1. PtGaCrO₆ in P4₂nm, T = 300 K: r2SCAN meta-GGA frequency ω at which the normalized cumulative κ_L of 100 nm grains reaches 50% 111 1/cm, frequency ω at which the normalized cumulative κ_L of 100 nm grains reaches 90% 223 1/cm